Simulation summary

Formula  Symmetry  Theory  ΔEf [eV atom⁻¹]
monoclinic NbLi2O2N  C2/c  r2SCAN meta-GGA  -2.11
monoclinic K2OHCl  P21/m  r2SCAN meta-GGA  -1.75
tetragonal Sn3MgCa4  I4/mcm  r2SCAN meta-GGA  -0.71
KPb2PuBr8  P2/m  r2SCAN+rVV10  -1.46
orthorhombic CuCoSc  Imma  r2SCAN meta-GGA  -0.22
KTbSiS4  P21  r2SCAN+rVV10  -1.66
orthorhombic PdRb2I3Br  Amm2  r2SCAN+rVV10  -1.14
orthorhombic PtRb2Po2  Immm  r2SCAN+rVV10  -0.75
triclinic C16H9MnO6  P-1  r2SCAN+rVV10  -0.34
monoclinic Au2NiCa8  C2/m  r2SCAN meta-GGA  -0.31
Y2CrB6  Pbam  r2SCAN meta-GGA  -0.64
orthorhombic In2ZnLiBr5  Cmc21  r2SCAN+rVV10  -1.03
monoclinic LiCeC2N4  P21/m  r2SCAN meta-GGA  -0.85
orthorhombic In5Rh  Pmma  r2SCAN meta-GGA  -0.25
Cu2Zn3Ga  C2/m  r2SCAN meta-GGA  -0.07
monoclinic RuAg2F8  C2/m  r2SCAN meta-GGA  -1.67
C3H9ClN2O2  P21  r2SCAN+rVV10  -0.55
orthorhombic CdNaPO4  Pnma  r2SCAN meta-GGA  -2.21
CuNiCoO4  C2/m  r2SCAN+U  -0.99
tetragonal GaAg3Ba2Ge4  P-4m2  r2SCAN meta-GGA  -0.34
triclinic Al2Ni13  P-1  r2SCAN meta-GGA  -0.18
orthorhombic PdNbRb2S4  Fddd  r2SCAN+rVV10  -1.15
rhombohedral ordered Hf0.5Zr0.5RhSb  R3m  r2SCAN meta-GGA  -1.10
tetragonal Sn3CuPd12  P4/mmm  r2SCAN meta-GGA  -0.37